Calculated properties

Task: estimate the HSE06 on r2SCAN geometries result for beta-Ga₂O₃ (C2/m) containing 1.6×10²¹ tantalum atoms per cubic centimeter in place of 4.17% of its gallium atoms (charge-neutral periodic doping, site bonded to 6 oxygen atoms, cell fixed to the undoped r2SCAN lattice, no spin-orbit interaction) (remark: not checked against measurements).
Answer: CBM weight on Ta 4.3 % and conduction-band-edge spin splitting ΔEc (minority − majority) -0.028 eV

Q: What does B3LYP-D4/C-PCM give for the aqueous cleavage of the Si-O bond of Si(OSiH3)3-OH (a cluster model of SiO2) by HF with H3O⁺ (3 further explicit waters, etchant at 1 mol/L, its parts already together, associative path) (remark: this method missed its lab check)?
A: The free energy rise between the two structures that determine the ωB97M-V barrier (25 °C) is 78.2 kJ mol⁻¹.